Computed values

formula & space group & case & method & remark & result \\
\hline
(10$\bar{1}$0)-oriented intermetallic BaPt$_{3}$ surface & R$\bar{3}$m & 7.9 Å thin film & DFT (r2SCAN) & - & WF 3.88 eV \\
Pb$_{5}$Sn$_{3}$SeTe$_{7}$ & R3m & - & hybrid DFT (HSE06) & - & calculated widest band gap in the vicinity of the Fermi level 0.762 eV; calculated gap between the highest occupied and lowest unoccupied levels 0.762 eV \\
Mn$_{2}$Ag$_{2}$AlS$_{6}$ (manganese silver aluminum sulfide) & C2/m & - & HSEsol & - & magnetization M 0.64 μ_B/atom \\
Pd3Au4Cu & C2/m & (010) surface, 10.0 Å film & vdW-DF3-opt1 & doubtful: it includes the strain energy of another functional's geometry & surface energy per unit area 1.60 J/m2 \\